Computed values

Within r2SCAN+rVV10, Ba₆Y₁₇InO₃₂ (Pm, #6) is found to have a mean atomic volume of 15.2 Å³/atom.